InAlF₄ in C2/m was studied in r2SCAN+rVV10, where its F 2p orbital occupancy per atom equals 5.6 and its normalized first moment of the occupied F 2p projected density of states about the VBM equals -6.38 eV.
Within r2SCAN, ZrRhZn₄ in F4̄3m is found to have a 450 nm reflectance of 53 %, a 550 nm reflectance of 53 %, a 633 nm reflectance of 57 % and a 650 nm reflectance of 57 %.
Ca₂Pd₃CuAl₄ in P4̄m2 was studied in r2SCAN (remark: metallic, and in good metals electrons carry most of the heat), where its B/G equals 5.01, its longitudinal speed of sound equals 4.76 km s⁻¹, its transverse elastic wave velocity v_t equals 1.89 km s⁻¹, its average elastic wave velocity v_m equals 2.14 km s⁻¹, its Debye characteristic temperature equals 240 K and its amorphous limit of the lattice thermal conductivity equals 0.67 W/m-K.
Within HSE06, GaZrSbO₆ in P4₂nm is found to have a theoretical smallest direct gap of 4.41 eV, a theoretical electronic band gap E_g with SOC included of 4.42 eV and a theoretical lowest direct bandgap including spin-orbit interaction of 4.42 eV.
Within r2SCAN, LiLa₂Pt₄Si₃ in P4̄m2 is found to have an unscreened Drude plasma energy of 3.91 eV, a minimum Drude plasma frequency over polarization directions of 2.42 eV, a lowest plasmon energy of 15.40 eV, a localised surface plasmon Q factor (−ε_1/ε_2) for 633 nm light of 0.07, a solar absorptivity of the opaque material of 45 % and a luminous transmittance of a 10 nm thick film of 38 %.
C₁₁H₁₇N₅O₅ in C2 was studied in r2SCAN+rVV10, where its electron m* (∥ b) equals 3.6 m_0 and its m_e* (⊥ bc) equals 42 m_0.
BaAcAgS3 in Cmcm was studied in r2SCAN, where its bandgap (r2SCAN, SOC not included) equals 2.35 eV.
Tl₂MnTeO₆ in P3̄1c was studied in r2SCAN+U+rVV10, where its Curie-Weiss temperature θ_CW equals -19 K.